Computed values

According to DFT-HSE06, hexagonal Zn₃Ga₂RuLu₃ (space group P-62m, hexagonal) has a bulk modulus K of 82 GPa.